| Crystal | System | Method | Remark | Result |
|---|---|---|---|---|
| (101) surface of α-cristobalite SiO2 with 4.9 Q³ silanols/nm² | band of the bend of OH bonded to Hf and Si (mixed with the bend of OH bonded to Si; motion of the slab's own bonds; 2 modes per cell) at the reacting site before the step Hf-O-H* + SiH3(NiPr2) → Hf-O-SiH3* + HNiPr2 (earlier: HfCl4 binds at O-H and loses Cl as HCl, then H2O replaces the grafted group's Cl with OH, releasing HCl (three times)), 1.6 nm² cell | r2SCAN+rVV10 | such values missed their lab check in r2SCAN+rVV10 | ω_harm (lowest mode of the band) 996 cm-1; harmonic vibrational frequency of the band's highest mode 1015 cm-1; harmonic wavenumber for polarization perpendicular to the surface 996 cm-1; infrared absorption wavenumber (harmonic approx., in-plane field) 1005 cm-1 |
| interstitial H in amorphous InGaZnO4 (cooled at 270 K/ps) | mean over samples | HSE06 + transition-state theory with r2SCAN prefactors | a learned potential made the glass; the activation energy is too high, to judge by measurements | base-10 logarithm of the defect diffusivity in cm²/s at 100 °C in the +1 charge state -19.1; base-10 logarithm of the defect diffusivity in cm²/s at 200 °C in the +1 charge state -15.3; base-10 logarithm of the defect diffusivity in cm²/s at 300 °C in the +1 charge state -12.9; base-10 logarithm of the defect diffusivity in cm²/s at 400 °C in the +1 charge state -11.2 |